Simulation summary

- the reaction Ru(PF3)3* → Ru(PF3)2* + PF3* on Ru(0001): rev-vdW-DF2 (remark: an earlier saddle may be higher) breaking Ru-P bond distance at the TS 3.30 Å, magnitude of the TS imaginary frequency with the slab atoms held fixed 40 cm^-1, net Bader charge of the adsorbate at the transition state -0.26 e, zero-point energy contribution to the forward activation barrier -0.03 eV